Crystal & System & Theory & Remark & Result \\
\hline
dissociation of Al(CH$_3$CH(CH$_2$)CH$_3$)F$_2$* into Al(CH$_3$CH(CH$_2$)CH$_3$)F* and F* on Al-terminated NiAl(100) & - & harmonic transition-state theory on rev-vdW-DF2 & this method missed its lab check on barriers & log10 of the forward rate coefficient in s⁻¹ at 200 °C 8.8; log10 of the forward rate coefficient in s⁻¹ at 300 °C 9.6; log10 of the forward rate coefficient in s⁻¹ at 400 °C 10.1; log10 k$_b$ (s⁻¹ per site, unit coverages) at 300 °C 9.5; common logarithm of the reaction probability per molecule striking the surface from the gas at 300 °C 0.0 \\
Rh(CH$_2$CHCH$_2$)(CO)$_2$* → Rh(CH$_2$CHCH)(CO)$_2$* + H* on Al-precovered Al/Rh-terminated RhAl(110) (15.8 Al/nm²) & 1.01 nm² of surface per periodic cell & harmonic transition-state theory on r2SCAN+rVV10//rev-vdW-DF2 & the same calculation in rev-vdW-DF2 missed its lab check on clean surfaces' barriers; the surface itself rearranges; may be too fast, as any rise to the separated fragments isn't counted & log10 of the forward rate coefficient in s⁻¹ at 200 °C -3.5; log10 of the forward rate coefficient in s⁻¹ at 300 °C -0.6; log10 of the forward rate coefficient in s⁻¹ at 400 °C 1.4; common logarithm of the reaction probability per molecule striking the surface from the gas at 300 °C -3.0 \\
scission of surface-bound CCHCHCHCC into surface-bound CCHCHCHC and a carbon adatom on the Al/Ru termination of RuAl(110) & - & harmonic transition-state theory on RPBE//rev-vdW-DF2 & - & log10 of the forward rate coefficient in s⁻¹ at 200 °C -2.6; log10 of the forward rate coefficient in s⁻¹ at 300 °C 0.0; log10 of the forward rate coefficient in s⁻¹ at 400 °C 1.8; log10 k$_b$ (s⁻¹ per site, unit coverages) at 300 °C -4.0 \\
the reaction BH* → B* + H* on Rh(100) & - & harmonic transition-state theory on r2SCAN+rVV10//rev-vdW-DF2 & the same calculation in rev-vdW-DF2 missed its lab check on barriers; the saddle is mainly another motion than the bond's breaking & log10 of the forward rate coefficient in s⁻¹ at 200 °C 12.8; log10 of the forward rate coefficient in s⁻¹ at 300 °C 12.8; log10 of the forward rate coefficient in s⁻¹ at 400 °C 12.8; log10 k$_b$ (s⁻¹ per site, unit coverages) at 300 °C 9.3 \\
reaction IrCp(CO)2* → Ir(cyclo[CCHCHCHCH])(CO)2* + H* on Ir(211) precovered with 1.6 (Cp) per nm² & 1.82 nm² of surface per periodic cell & harmonic transition-state theory on rev-vdW-DF2 & this method missed its lab check on clean surfaces' barriers; may be too fast, as any rise to the separated fragments isn't counted & log10 of the forward rate coefficient in s⁻¹ at 200 °C 8.3; log10 of the forward rate coefficient in s⁻¹ at 300 °C 9.2; log10 of the forward rate coefficient in s⁻¹ at 400 °C 9.7; log10(reaction probability per collision from the gas) at 300 °C, site blocking by the layer ignored 0.0 \\
the reaction Al(Me-amd)Cl2* → AlCl2* + Me-amd* on Al-terminated Ni2Al3(10-11) & Me-amd: N,N'-dimethylacetamidinate & harmonic transition-state theory on r2SCAN+rVV10//rev-vdW-DF2 & the same calculation in rev-vdW-DF2 missed its lab check on barriers; the barrier may be far too high, as the path may not begin at the reactant's lowest pose & log10 of the forward rate coefficient in s⁻¹ at 200 °C 7.1; log10 of the forward rate coefficient in s⁻¹ at 300 °C 8.4; log10 of the forward rate coefficient in s⁻¹ at 400 °C 9.3; log10 k$_b$ (s⁻¹ per site, unit coverages) at 300 °C 9.2; common logarithm of the reaction probability per molecule striking the surface from the gas at 300 °C 0.0 \\
the reaction NH2NH* → NH2N* + H* on Pt(111) & - & harmonic transition-state theory on r2SCAN+rVV10//rev-vdW-DF2 & the same calculation in rev-vdW-DF2 missed its lab check on barriers & log10 of the forward rate coefficient in s⁻¹ at 200 °C 0.7; log10 of the forward rate coefficient in s⁻¹ at 300 °C 3.0; log10 of the forward rate coefficient in s⁻¹ at 400 °C 4.6; log10 k$_b$ (s⁻¹ per site, unit coverages) at 300 °C 1.2 \\
Si$_3$H$_8$* + Cl* → SiH$_3$SiH$_2$SiH$_2$* + HCl* on Si-terminated TaSi$_2$(10$\bar{1}$2) with a Cl precoverage of 7.9 per nm² & 1.53 nm² of surface per periodic cell & harmonic transition-state theory on r2SCAN+rVV10//rev-vdW-DF2 & the same calculation in rev-vdW-DF2 missed its lab check on clean surfaces' barriers; the surface itself rearranges; the layer rearranges into a lower form than its reference; an adsorbed state may be short-lived; it may split as it lands; the layer has a lower arrangement that the search missed; the barrier may be too high, as the path starts above the reactants' lowest state; the layer rearranges into a higher form than its reference, and a lower one may exist; may include a further rebuilding of the surface; may be too fast, as any rise to the separated fragments isn't counted & 200 °C forward rate constant per site at unit coverages, log10(k/s⁻¹) -13.3; 300 °C forward rate constant per site at unit coverages, log10(k/s⁻¹) -8.9; 400 °C forward rate constant per site at unit coverages, log10(k/s⁻¹) -5.9 \\
the reaction Al(CH3)3* → Al(CH3)2* + CH3* on Al-terminated Al3Ti(110) precovered with 3.6 N(CH3)2 per nm² & 1.4 nm² cell & harmonic transition-state theory on RPBE//rev-vdW-DF2 & an adsorbed state may be short-lived; it may split as it lands; the layer rearranges into a higher form than its reference, and a lower one may exist; the barrier may be far too high, as the top wasn't joined to the reactant; no saddle, as the path falls straight to the products; further bonds break past the saddle; the reactant is unbound in this method, so this means little & log10 of the forward rate coefficient in s⁻¹ at 200 °C -7.8; log10 of the forward rate coefficient in s⁻¹ at 300 °C -4.7; log10 of the forward rate coefficient in s⁻¹ at 400 °C -2.5 \\
reaction Al(C2H5)2(EtCp)* → Al(C2H5)2* + (EtCp)* on Al/Co-terminated CoAl(110) & - & harmonic transition-state theory on optB88-vdW//rev-vdW-DF2 & the same calculation in rev-vdW-DF2 missed its lab check on barriers; an adsorbate's ring lies on the surface, and has nearly left its metal & log10 of the forward rate coefficient in s⁻¹ at 200 °C 8.9; log10 of the forward rate coefficient in s⁻¹ at 300 °C 9.9; log10 of the forward rate coefficient in s⁻¹ at 400 °C 10.6 \\
surface reaction SiHCl$_3$* → SiCl$_3$* + H* over NiSi(111) (Ni/Si termination) at an iPr-amd coverage of 1.3 per nm² & 1.54 nm² cell, iPr-amd: N,N'-diisopropylacetamidinate & harmonic transition-state theory on optB88-vdW//rev-vdW-DF2 & the same calculation in rev-vdW-DF2 missed its lab check on clean surfaces' barriers; the layer rearranges into a higher form than its reference, and a lower one may exist; may be too fast, as any rise to the separated fragments isn't counted & log10 of the forward rate coefficient in s⁻¹ at 200 °C 5.9; log10 of the forward rate coefficient in s⁻¹ at 300 °C 7.0; log10 of the forward rate coefficient in s⁻¹ at 400 °C 7.7; log10(reaction probability per collision from the gas) at 300 °C, site blocking by the layer ignored -3.7 \\
reaction TaCp(CO)4* + H* → Ta(CO)4* + CpH* on N-terminated ε-TaN(10-11) & - & harmonic transition-state theory on r2SCAN+rVV10//rev-vdW-DF2 & the same calculation in rev-vdW-DF2 missed its lab check on barriers; only an estimate, as no saddle converged & 200 °C forward rate constant per site at unit coverages, log10(k/s⁻¹) 3.6; 300 °C forward rate constant per site at unit coverages, log10(k/s⁻¹) 5.5; 400 °C forward rate constant per site at unit coverages, log10(k/s⁻¹) 6.8; log10 k$_b$ (s⁻¹ per site, unit coverages) at 300 °C -6.4 \\